First-principles data

[RPBE on r2SCAN geometries] TiSi2 in Cmcm, vacancy-assisted iron migration, substituting for Ti, with an Ti vacancy partner, cell setting a < c < b (remark: not checked against measurements; an upper bound; activation energies built on it missed their lab check): migration energy along [100] = 3.66 eV, upper-bound migration barrier for diffusion in the (010) plane = 4.07 eV, E_saddle,max (solute hops) − E_min (solute–vacancy pair) = 2.60 eV
[HISS] an O vacancy near the interface of orthorhombic Hf0.5Zr0.5O2(100) on amorphous Al2O3, 1.3 Å into the amorphous Al2O3 from interface 1, total charge 0, reaction: the O vacancy + H2 → 2 H on its cations (remark: one path at one site in one model; not checked against measurements): E_TS − E(site⁰) − E(H2, gas) = 1.67 eV, formation energy of the final state from the neutral site and gas-phase H2 = -0.68 eV
[DFT (r2SCAN)] amorphous In-Ga oxide (In:Ga = 1:1), In atom (bonded to 4 O and 2 H; to 5 O without the defect; 1.94 Å from the defect) at an O vacancy holding two H (charge 0; as two H on metals; the missing O was bonded to 3 In and 1 Ga; nearest metals In at 1.9 Å, In at 2.1 Å, Ga at 2.4 Å, In at 2.5 Å and In at 3.9 Å) (remark: not checked against measurements; a learned potential made the glass; with the core hole its sign may differ): ΔE_B(In 1s, initial state) with respect to the pristine-film In average = 0.35 eV, initial-state In 1s core-level binding energy shift relative to the same atom in the defect-free structure = 0.11 eV
[DFT (r2SCAN)] amorphous Ga-Zn-O with Ga:Zn = 1:1, Ga atom (with a share of the trapped electrons; neighbours O at 1.88, 1.91 and 2.00 Å; nearest metal Zn at 2.38 Å; 1.34 Å from the defect) at an O vacancy with one H 4.0 Å away (charge -1; as H on metal; the missing O was bonded to 2 Ga and 2 Zn; the metals nearest to the vacant site are Ga at 1.3 Å, Zn at 1.8 Å, Zn at 2.1 Å, Zn at 3.2 Å and Zn at 3.4 Å) (remark: not checked against measurements; a learned potential made the glass; metals trap two of the electrons; without the cell's charged background, about 0.2 eV higher per unit of positive charge; with the core hole its sign may differ): ΔE_B(Ga 1s, initial state) with respect to the pristine-film Ga average = -0.50 eV, initial-state Ga 1s core-level binding energy shift relative to the same atom in the defect-free structure = -0.30 eV